Simulation summary

When the (11-20) face of C2GeV4Zn in P-6m2, no. 187 (4.4 Å film) is calculated with PET-OMAD-S (machine-learned potential), the surface energy is 2.7 J/m².

We ran vdW-DF2 on the (001) surface of ScTiNi in Pnma (11.0 Å film) (remark: doubtful: it includes the strain energy of another functional's geometry) and found that its surface energy is 1.5 J/m².

When the (10-10) face of MgSn5 in P-62m, no. 189 (19.7 Å film) is calculated with HSE06 hybrid DFT (remark: doubtful: it includes the strain energy of another functional's geometry), the surface energy is 0.3 J/m².

We ran DFT (PBEsol) on the (010) face of N2OTi2 in Cmc21, no. 36 (6.0 Å film) and found that its surface energy is 1.4 J/m².

We ran HSE06 hybrid DFT on the (100) face of AcAsOZn in P4/nmm, no. 129 (8.3 Å film) and found that its surface energy is 0.8 J/m².

We ran PET-MAD-S 1.6 (machine-learned potential) on the (001) face of CuGe2La in Cmcm, no. 63 (6.3 Å film) and found that its surface energy is 1.0 J/m².

We ran HSE06 hybrid DFT on the (010) face of CoGeSc2Si in C2/m, no. 12 (7.9 Å film) (remark: doubtful: it includes the strain energy of another functional's geometry) and found that its surface energy is 2.1 J/m².

When the (110) surface of VNi2Zn in P4/mmm (5.4 Å film) is calculated with r²SCAN+rVV10, the surface energy is 2.7 J/m².

We ran MACE-MPA-0 (machine-learned potential) on the (010) face of La3NiPt2Sn2Zn in Amm2, no. 38 (6.5 Å film) and found that its surface energy is 0.9 J/m².

When the (001) face of AgS2Sb in P2/c, no. 13 (10.8 Å film) is calculated with MS1 (remark: doubtful: it includes the strain energy of another functional's geometry), the surface energy is 0.1 J/m².

When the (100) face of B2Ni5Zr in Immm, no. 71 (5.1 Å film) is calculated with HSE03 (remark: doubtful: it includes the strain energy of another functional's geometry), the surface energy is 2.5 J/m².

We ran GAM on the (110) face of Al2CO in I-42d, no. 122 (6.2 Å film) and found that its surface energy is 1.4 J/m².

We ran HSE06 hybrid DFT on the (100) surface of BaZn2Bi2 in I4/mmm (10.0 Å film) (remark: doubtful: it includes the strain energy of another functional's geometry) and found that its surface energy is 0.3 J/m².

We ran r2SCAN meta-GGA on the (11-20) face of AsC2Hf4In in P-6m2, no. 187 (8.3 Å film) and found that its surface energy is 2.2 J/m².

When the (110) face of CaGeLi2 in Fm-3m, no. 225 (6.9 Å film) is calculated with HSE06 hybrid DFT (remark: doubtful: it includes the strain energy of another functional's geometry), the surface energy is 0.8 J/m².

We ran HSE06 hybrid DFT on the (11-20) face of BaCu2Ni in R-3m, no. 166 (4.2 Å film) (remark: doubtful: it includes the strain energy of another functional's geometry) and found that its surface energy is 0.8 J/m².

When the (110) surface of BeGeSb2 in I-42d (6.2 Å film) is calculated with PET-OMat-S (machine-learned potential), the surface energy is 0.7 J/m².

We ran r2SCAN meta-GGA on the (100) face of CuO6Ta2 in P-1, no. 2 (10.9 Å film) (remark: not the ground state) and found that its surface energy is 0.9 J/m².

When the (110) face of Ag2InY3 in P4/mmm, no. 123 (10.2 Å film) is calculated with HSE03 (remark: doubtful: it includes the strain energy of another functional's geometry), the surface energy is 1.0 J/m².

When the (10-10) surface of ReB2-type RuB2 in P63/mmc (7.5 Å film) is calculated with r²SCAN+rVV10 (remark: doubtful: it includes the strain energy of another functional's geometry), the surface energy is 2.7 J/m².

When the (010) face of AsRhTe in P21/c, no. 14 (9.3 Å film) is calculated with DFT (PBEsol), the surface energy is 1.2 J/m².

We ran HSE06 hybrid DFT on the (100) surface of Cs2AuBr7 in I4/mmm (15.9 Å film) and found that its surface energy is 0.1 J/m².

We ran r²SCAN+rVV10 on the (100) surface of La4Cu2O in I4/mmm (7.4 Å film) and found that its surface energy is 1.1 J/m².

When the (110) face of AgSnTe3Y in P21/m, no. 11 (7.6 Å film) is calculated with DFT (PBEsol), the surface energy is 0.4 J/m².

We ran PBEsol+D3(BJ) on the (100) face of CdSe4TeZn4 in I-4m2, no. 119 (8.2 Å film) (remark: doubtful: it includes the strain energy of another functional's geometry) and found that its surface energy is 0.7 J/m².

When the (11-20) surface of AuInBi in P3m1 (7.0 Å film) is calculated with DFT (PBEsol), the surface energy is 0.6 J/m².

When the (001) surface of Sr7Ca3 in P-1 (10.2 Å film) is calculated with HSE06 hybrid DFT (remark: doubtful: it includes the strain energy of another functional's geometry), the surface energy is 0.4 J/m².

We ran HISS on the (001) face of GeNiZr in Pnma, no. 62 (14.6 Å film) (remark: doubtful: it includes the strain energy of another functional's geometry) and found that its surface energy is 2.7 J/m².

We ran r²SCAN+rVV10 on the (101) face of Al3Ir2Mn in P4/mmm, no. 123 (11.2 Å film) and found that its surface energy is 2.7 J/m².

When the (11-20) surface of CoAu2CuSn4 in P3m1 (8.2 Å film) is calculated with DFT (PBEsol), the surface energy is 1.0 J/m².

We ran r2SCAN meta-GGA on the (100) face of FeGaNbNi in I-4m2, no. 119 (5.8 Å film) and found that its surface energy is 2.5 J/m².

We ran r2SCAN meta-GGA on the (001) face of rock-salt PbPo (9.9 Å film) and found that its surface energy is 0.2 J/m².